We ran r²SCAN+rVV10 on the band of the Si-Cl stretch of Cl bonded to Si (one mode per cell) at the reacting site before the step Cl* + H* → HCl(g) (at neighbouring atoms of two dimers in one row (Si-Cl and Si-H)) on otherwise clean Si0.25Ge0.75(001)-2×1 (2.5 nm² surface cell) (remark: not checked against measurements) and found that its IIR per cell (E ⊥ surface) is 25 km/mol.

We ran PBEsol on rescaled r²SCAN geometries on a self-supporting film (orientation (111), thickness 1.07 nm) of ScAl (space group #221) (11 atomic layers, Al-terminated on both sides, T = 300 K, transport along [1-21]) (remark: not checked against measurements) and found that its Sharvin conductance per width GSh/W at a Fermi-level offset of -0.2 eV is 3.78 G₀/nm, its Sharvin conductance per width GSh/W at a Fermi-level offset of -0.1 eV is 3.76 G₀/nm, its Sharvin conductance per width GSh/W at a Fermi-level offset of +0.1 eV is 3.86 G₀/nm and its Sharvin conductance per width GSh/W at a Fermi-level offset of +0.2 eV is 1.82 G₀/nm.

When a bilayer of GaSe-type Ga2SeTe (Se-Ga-Ga-Te from the bottom) on ZrSe2 in AbC BccB stacking (registry given bottom first, anions in caps, strained to a shared lattice constant a) is calculated with DFT-LDA (remark: not checked against measurements; rough, as the gap is nearly or fully closed), the E_VBM − E_vac (top side) is -4.880 eV and the conduction band minimum relative to the top vacuum level is -4.869 eV.

When the gas-phase protolysis Si(CH3)(NH2)3 + NH3 → Si(NH2)4 + CH4 is calculated with transition-state theory with Eckart tunneling on ωB97M-V//ωB97X-D3(BJ) (remark: this method missed its lab check on rates), the log10(k∞/k_coll) at 100 °C is -30.0, the log10(k∞/k_coll) at 200 °C is -24.8, the log10(k∞/k_coll) at 300 °C is -21.4 and the log10(k∞/k_coll) at 400 °C is -18.9.

When the dissociation of adsorbed HI into adsorbed H and I on Mo(110) with 3.6 preadsorbed PF3 per nm² (supercell area of 1.12 nm²) is calculated with r²SCAN+rVV10//rev-vdW-DF2 (remark: the same calculation in rev-vdW-DF2 missed its lab check on clean surfaces' barriers; the clean surface was searched harder than the layer; the saddle is mainly another motion than the bond's breaking; the clean surface's value is doubtful), the transition-state destabilization relative to the clean surface, both energies referenced to the gas (positive = less stable) is 0.01 eV.

When the gas-phase abstraction Al(CH3CH(CH3)O)(CH3)2 + Br → Al(CH3CH(CH3)O)(CH2)(CH3) + HBr is calculated with ωB97M-V//ωB97X-D3(BJ), the Eckart κ(T) for the highest transition state at T = 100 °C is 1, the Eckart κ(T) for the highest transition state at T = 200 °C is 1, the Eckart κ(T) for the highest transition state at T = 300 °C is 1 and the Eckart κ(T) for the highest transition state at T = 400 °C is 1.

When H_i–C_i in diamond (carbon) (total spin moment of 0 μB in the +1 charge state and 1 μB in the 0 charge state) is calculated with HSE06 hybrid DFT (remark: such barriers missed their lab check, and real ones can be far lower), the ΔEb for h⁺ capture (Marcus), initial charge state 0 is 2.23 eV.

When SiH4 on Cl/Ru(0001) at an Cl precoverage of 5.9 atoms/nm² (supercell area of 1.02 nm²) is calculated with optB88-vdW//rev-vdW-DF2 (remark: the same calculation in rev-vdW-DF2 missed its lab check on clean surfaces; a pose with a barely broken bond is lower; an adsorbed state may be short-lived; only a state on top of the layer, and a chemisorbed one may have been missed; it may split as it lands), the chemisorption or physisorption energy (negative if bound) is -0.29 eV.

When single-layer AgScP2S6 with the CuInP2S6 structure (polar-start relaxation, P pointing up) is calculated with r2SCAN meta-GGA (remark: not checked against measurements; it has no polar well), the E_VBM − E_vac (top side) is -6.416 eV and the conduction band minimum relative to the top vacuum level is -4.128 eV.

When the cleavage of the W–O bond by H3PO4 in water for the WO2(OH)-OWO2OH cluster model of WO3 (4 added explicit waters, c(etchant) = 1 mol/L, via initial addition of the new group to the metal) is calculated with LC-ωPBE-D3(BJ)/SMD//B3LYP-D4 (remark: this method missed its lab check; B3LYP-D4 and ωB97M-V disagree, so the saddle may be misplaced; the metal has fewer neighbors than in many solids, so may react far more easily than its film; the metal may hold too few waters; ωB97M-V's barriers on metals are below measured ones; forms with a further bridge, which can be much lower, were left out), the Gibbs free energy barrier at 25 °C (largest rise from the reactants or any preceding minimum) is 44.3 kJ/mol and the per-bond log10 TST rate (rate in s⁻¹) for 1 M etchant at T = 25 °C is 5.0.

When an O atom (bonded to 1 In, 1 Ga and 1 Zn; to 1 In, 2 Ga and 1 Zn without the defect; 2.88 Å from the defect) at interstitial H (charge -1; as a hydroxyl; nearest metals Ga at 2.4 Å, Ga at 2.8 Å, Zn at 2.8 Å, In at 2.9 Å and In at 3.1 Å) in amorphous 2:3:1 indium-gallium-zinc oxide is calculated with LAK on r²SCAN geometries (remark: such values missed their lab check; a learned potential made the glass; it may ionize in a larger cell; metals trap two of the electrons, and in HSE06 such forms are almost never as stable as charge +1; includes a lasting rearrangement of the glass), the ¹⁷O QCC (C_Q) is 5.01 MHz.

We ran rev-vdW-DF2 on r²SCAN+rVV10 geometries on the reaction Si-CH3 + H2S → Si-SH + CH4 of one molecule with one Si-CH3 bond in hydrogenated amorphous silicon carbide (SiC:H) with 42% H (modelled as Si40C44H60) (lowest found in a search over such bonds) (remark: barely checked against measurements; the glass is a bond-switching model; probably about 0.2 eV too low, to judge by coupled cluster on molecules) and found that its ΔE‡ (relative to the separated gas molecule and glass) is 1.78 eV.

When the metal atom (of those within 4 Å) whose 1s level changes most at an O vacancy (charge +2) in InGaZnO4 in the amorphous phase is calculated with HSE06 on r²SCAN geometries (remark: such values missed their lab check, which had only other elements; a learned potential made the glass; some sites include a lasting rearrangement of the glass), the absolute value of C_Q(¹¹⁵In), averaged over 24 In-occupied sites is 270 MHz, the lower end of the range of ¹¹⁵In C_Q magnitudes at 24 indium sites is 146 MHz, the magnitude of the ¹¹⁵In NQCC C_Q, highest of 24 In-occupied sites is 420 MHz, the standard deviation (1σ) of the magnitude of the ¹¹⁵In quadrupolar coupling constant C_Q over 24 In sites is 88 MHz, the mean abs(C_Q) of ¹¹⁵In bonded to 4 O (9 sites) is 307 MHz and the mean abs(C_Q) of ¹¹⁵In bonded to 5 O (15 sites) is 247 MHz.

We ran transition-state theory on r²SCAN+rVV10 on the reaction In-O + NH3 → In-NH2 + H-O of one molecule with one In-O bond in In2O3 glass (one representative scissile bond (2.16 Å), attacked In centre bound to 6 O, leaving-group O bound to 4 In at 100°, 110° and 127° to the scissile bond) (remark: not checked against measurements; a learned potential made the glass; other bonds change too; includes the molecule's move from another atom, where it may react more easily; no tunnelling or back reaction) and found that its log10 of the pre-exponential factor in s⁻¹ at 25 °C, including the zero-point contribution is 15.2, its log10 of the pre-exponential factor in s⁻¹ at 400 °C, including the zero-point contribution is 14.0 and its log10 of the pre-exponential factor in s⁻¹ at 900 °C, including the zero-point contribution is 13.6.

When V_N–Zn_Al in wurtzite aluminum nitride (total spin moment of 0 μB in the 0 charge state and 1 μB in the -1 charge state) is calculated with HISS + one-dimensional multiphonon theory with HSE06 coupling (remark: from an extrapolated curve; such values missed their lab check badly, and real capture can be far faster), the electron capture cross-section σn at 300 K via direct multiphonon emission, defect charge q = 0 before capture is 1e-15 cm².

When the reaction Si2H6* → 2 SiH3* on Co/Si-terminated CoSi(100) precovered with 3.2 Me-amd per nm² (1.56 nm² cell, Me-amd: N,N'-dimethylacetamidinate) is calculated with r²SCAN+rVV10//rev-vdW-DF2 (remark: the same calculation in rev-vdW-DF2 missed its lab check on clean surfaces' barriers; it may split as it lands; the layer has a lower arrangement that the search missed; the saddle has no imaginary mode on a rigid slab; the slab's lower magnetic state isn't used), the activation barrier relative to the adsorbed reactant is 0.39 eV.